Simulation summary

formula & space group & theory & result \\
\hline
BaMo3Te3 & P63/m & PET-MAD-S 1.6 (machine-learned potential) & polycrystalline shear modulus in the Voigt-Reuss-Hill approximation 24.62 GPa; modulus of elasticity (Hill average) 62.18 GPa; c$_{11}$ 59.72 GPa; c$_{12}$ 28.38 GPa; c$_{13}$ 26.82 GPa; c$_{33}$ 129.2 GPa \\
monoclinic Li$_{8}$TeSe$_{3}$O$_{16}$ & P2 & PBEsol & polycrystalline shear modulus in the Voigt-Reuss-Hill approximation 44.60 GPa; modulus of elasticity (Hill average) 112.5 GPa; Γ-point frequency of the computational cell's topmost phonon branch 785.3 cm^-1; excess enthalpy over a mechanical mixture of P4122 Li$_{2}$TeO$_{4}$ and P4122 Li$_{2}$SeO$_{4}$ 4.929 meV per atom; Poisson's ratio ν$_{H}$ in the Hill approximation 0.261; longitudinal sound speed in the polycrystalline material 5.881 km/s \\
orthorhombic LiSrAs & Pnma & PET-OMAD-S (machine-learned potential) & polycrystalline shear modulus in the Voigt-Reuss-Hill approximation 27.73 GPa; modulus of elasticity (Hill average) 67.18 GPa; Poisson's ratio ν$_{H}$ in the Hill approximation 0.211; longitudinal sound speed in the polycrystalline material 4.265 km/s; transverse wave speed c$_{T}$ in a polycrystalline solid 2.580 km/s; Debye temperature from elastic constants 300.7 K \\
orthorhombic La$_{3}$Rh$_{2}$InGa$_{2}$ & Amm2 & SevenNet-0 (machine-learned potential) & polycrystalline shear modulus in the Voigt-Reuss-Hill approximation 12.17 GPa; modulus of elasticity (Hill average) 34.27 GPa; Γ-point frequency of the computational cell's topmost phonon branch 147.5 cm^-1; excess enthalpy over a mechanical mixture of P-62m La$_{3}$Rh$_{2}$In$_{3}$ and P-62m La$_{3}$Rh$_{2}$Ga$_{3}$ -2.139 meV per atom; Poisson's ratio ν$_{H}$ in the Hill approximation 0.408; longitudinal sound speed in the polycrystalline material 3.259 km/s \\
HgZn4S3Se2 & Imm2 & Stillinger-Weber (force field) & polycrystalline shear modulus in the Voigt-Reuss-Hill approximation 27.49 GPa; modulus of elasticity (Hill average) 73.56 GPa; Poisson's ratio ν$_{H}$ in the Hill approximation 0.338; longitudinal sound speed in the polycrystalline material 4.567 km/s; transverse wave speed c$_{T}$ in a polycrystalline solid 2.259 km/s; Debye temperature from elastic constants 269.1 K \\
tetragonal Mo$_{3}$WCo$_{2}$Ni$_{8}$Cu$_{2}$ & I4/mmm & PET-OMat-S (machine-learned potential) & polycrystalline shear modulus in the Voigt-Reuss-Hill approximation 63.57 GPa; modulus of elasticity (Hill average) 173.8 GPa; Γ-point frequency of the computational cell's topmost phonon branch 256.5 cm^-1; excess enthalpy over a mechanical mixture of P4/mmm W$_{2}$CoNi$_{4}$Cu and P4/mmm Mo$_{2}$CoNi$_{4}$Cu 2.943 meV per atom; Poisson's ratio ν$_{H}$ in the Hill approximation 0.367; longitudinal sound speed in the polycrystalline material 5.443 km/s \\
cubic Hf$_{12}$CoPt$_{3}$ & Fm-3 & MACE-MPA-0 (machine-learned potential) & polycrystalline shear modulus in the Voigt-Reuss-Hill approximation 14.93 GPa; modulus of elasticity (Hill average) 43.12 GPa; Γ-point frequency of the computational cell's topmost phonon branch 145.3 cm^-1; excess enthalpy over a mechanical mixture of Pm-3n Hf$_{3}$Pt and Pm-3n Hf$_{3}$Co -7.627 meV per atom; Poisson's ratio ν$_{H}$ in the Hill approximation 0.444 \\
trigonal InMnGaF$_{6}$ & P312 & PET-OMat-S (machine-learned potential) & polycrystalline shear modulus in the Voigt-Reuss-Hill approximation 11.90 GPa; modulus of elasticity (Hill average) 31.81 GPa; c$_{11}$ 69.49 GPa; c$_{12}$ 40.77 GPa; c$_{13}$ 19.81 GPa; c$_{33}$ 31.04 GPa \\
monoclinic Sr$_{4}$Ir$_{2}$NiPtGa$_{8}$ & Cm & PET-OMat-S (machine-learned potential) & polycrystalline shear modulus in the Voigt-Reuss-Hill approximation 23.27 GPa; modulus of elasticity (Hill average) 61.72 GPa; Γ-point frequency of the computational cell's topmost phonon branch 205.5 cm^-1; excess enthalpy over a mechanical mixture of Amm2 Sr$_{2}$IrPtGa$_{4}$ and Amm2 Sr$_{2}$IrNiGa$_{4}$ 0.727 meV per atom; Poisson's ratio ν$_{H}$ in the Hill approximation 0.326; longitudinal sound speed in the polycrystalline material 3.482 km/s \\
hexagonal NiRu$_{7}$ & P-6m2 & MACE-MPA-0 (machine-learned potential) & polycrystalline shear modulus in the Voigt-Reuss-Hill approximation 173.9 GPa; modulus of elasticity (Hill average) 442.4 GPa; Γ-point frequency of the computational cell's topmost phonon branch 206.7 cm^-1; ΔH$_{mix}$ from the P63/mmc end members Ru and Ni 53.51 meV per atom; Poisson's ratio ν$_{H}$ in the Hill approximation 0.272; longitudinal sound speed in the polycrystalline material 6.872 km/s \\
Mn4Fe7RhSi4 & P-43m & PET-OMat-S (machine-learned potential) & polycrystalline shear modulus in the Voigt-Reuss-Hill approximation 115.9 GPa; modulus of elasticity (Hill average) 302.5 GPa; Γ-point frequency of the computational cell's topmost phonon branch 397.0 cm^-1; Poisson's ratio ν$_{H}$ in the Hill approximation 0.305; longitudinal sound speed in the polycrystalline material 7.332 km/s; transverse wave speed c$_{T}$ in a polycrystalline solid 3.882 km/s \\
trigonal ZrNiAuAl & P-3m1 & EAM (force field) & polycrystalline shear modulus in the Voigt-Reuss-Hill approximation 11.45 GPa; modulus of elasticity (Hill average) 33.20 GPa; c$_{11}$ 114.8 GPa; c$_{12}$ 109.0 GPa; c$_{13}$ 92.71 GPa; c$_{33}$ 170.9 GPa \\
trigonal La$_{2}$Pt$_{2}$SbP & P3m1 & PET-OMat-S (machine-learned potential) & polycrystalline shear modulus in the Voigt-Reuss-Hill approximation 30.46 GPa; modulus of elasticity (Hill average) 82.40 GPa; c$_{11}$ 159.8 GPa; c$_{12}$ 96.09 GPa; c$_{13}$ 69.44 GPa; c$_{33}$ 95.98 GPa \\
HfSe3 & P21/m & rVV10 & polycrystalline shear modulus in the Voigt-Reuss-Hill approximation 20.42 GPa; modulus of elasticity (Hill average) 51.55 GPa; Poisson's ratio ν$_{H}$ in the Hill approximation 0.262 \\
ScBiSe3 & Cm & r²SCAN+D3(BJ) & polycrystalline shear modulus in the Voigt-Reuss-Hill approximation 21.84 GPa; modulus of elasticity (Hill average) 54.53 GPa; Poisson's ratio ν$_{H}$ in the Hill approximation 0.248 \\
tetragonal Sn$_{4}$S$_{5}$ & I4/m & PET-OMAD-S (machine-learned potential) & polycrystalline shear modulus in the Voigt-Reuss-Hill approximation 20.59 GPa; modulus of elasticity (Hill average) 54.59 GPa; c$_{11}$ 88.00 GPa; c$_{12}$ 27.55 GPa; c$_{13}$ 30.80 GPa; c$_{33}$ 119.6 GPa \\
trigonal BaCaAu$_{2}$As$_{2}$ & P-3m1 & PBEsol & polycrystalline shear modulus in the Voigt-Reuss-Hill approximation 36.11 GPa; modulus of elasticity (Hill average) 91.32 GPa; c$_{11}$ 154.4 GPa; c$_{12}$ 63.23 GPa; c$_{13}$ 30.28 GPa; c$_{33}$ 75.61 GPa \\
BaPdZnAl & R3m & PET-OMAD-S (machine-learned potential) & polycrystalline shear modulus in the Voigt-Reuss-Hill approximation 22.01 GPa; modulus of elasticity (Hill average) 58.03 GPa; c$_{11}$ 117.0 GPa; c$_{12}$ 56.57 GPa; c$_{13}$ 19.23 GPa; c$_{33}$ 78.35 GPa \\
hexagonal yttrium fluoroselenide & P-6m2 & SevenNet-0 (machine-learned potential) & polycrystalline shear modulus in the Voigt-Reuss-Hill approximation 30.55 GPa; modulus of elasticity (Hill average) 81.23 GPa; c$_{11}$ 135.5 GPa; c$_{12}$ 86.05 GPa; c$_{13}$ 40.03 GPa; c$_{33}$ 121.9 GPa \\
rhombohedral MgCd$_{3}$TeSe$_{3}$ & R3m & MACE-MPA-0+D3(BJ) (machine-learned potential) & polycrystalline shear modulus in the Voigt-Reuss-Hill approximation 12.70 GPa; modulus of elasticity (Hill average) 34.71 GPa; Γ-point frequency of the computational cell's topmost phonon branch 263.6 cm^-1; excess enthalpy over a mechanical mixture of P-43m MgCd$_{3}$Te$_{4}$ and P-43m MgCd$_{3}$Se$_{4}$ 12.41 meV per atom; Poisson's ratio ν$_{H}$ in the Hill approximation 0.367; longitudinal sound speed in the polycrystalline material 3.447 km/s \\
orthorhombic Au$_{3}$Ag$_{4}$ & Immm & MACE-MPA-0 (machine-learned potential) & polycrystalline shear modulus in the Voigt-Reuss-Hill approximation 26.50 GPa; modulus of elasticity (Hill average) 73.02 GPa; Poisson's ratio ν$_{H}$ in the Hill approximation 0.378; longitudinal sound speed in the polycrystalline material 3.163 km/s; transverse wave speed c$_{T}$ in a polycrystalline solid 1.401 km/s; Debye temperature from elastic constants 179.8 K \\
WMoPd4 & P4/mmm & EAM (force field) & polycrystalline shear modulus in the Voigt-Reuss-Hill approximation 29.94 GPa; modulus of elasticity (Hill average) 84.01 GPa; c$_{11}$ 214.4 GPa; c$_{12}$ 90.63 GPa; c$_{13}$ 131.1 GPa; c$_{33}$ 166.2 GPa \\
Li2CdSiTe4 & I-42m & LDA & polycrystalline shear modulus in the Voigt-Reuss-Hill approximation 10.60 GPa; modulus of elasticity (Hill average) 28.74 GPa; c$_{11}$ 48.40 GPa; c$_{12}$ 33.04 GPa; c$_{13}$ 25.75 GPa; c$_{33}$ 37.68 GPa \\
cubic Pb$_{3}$CdS$_{4}$ & Pm-3m & PET-MAD-S 1.6 (machine-learned potential) & polycrystalline shear modulus in the Voigt-Reuss-Hill approximation 29.45 GPa; modulus of elasticity (Hill average) 75.97 GPa; c$_{11}$ 131.0 GPa; c$_{12}$ 24.91 GPa; c$_{44}$ 19.43 GPa; Γ-point frequency of the computational cell's topmost phonon branch 134.8 cm^-1 \\